{"formula": "SiO2 on 4H-SiC(0001) and (000-1) (model 4)", "case": "regular C-C bond (charge +2; 1.2 Å into the 4H-SiC from the interface at the Si face (0001) of 4H-SiC; nearest its centre are C at 0.8 Å, C at 0.8 Å and C at 2.0 Å) in a stack", "xc": "PBEsol on HSE06 geometries", "remark": "atoms' shifts narrowly missed their lab check; one small model of the interface; a bond of the stack has broken", "initial-state C 1s binding energy shift due to the defect, for a single atom 3.2 Å from the defect centre [eV]": 0.73, "initial-state C 1s binding energy shift due to the defect, for a single atom 3.3 Å from the defect centre [eV]": 0.97, "initial-state O 1s binding energy shift due to the defect, for a single atom 3.3 Å from the defect centre [eV]": 1.02, "defect-induced initial-state Si 2p binding-energy shift averaged over 2 atoms 3.7 Å from the defect center [eV]": 0.82}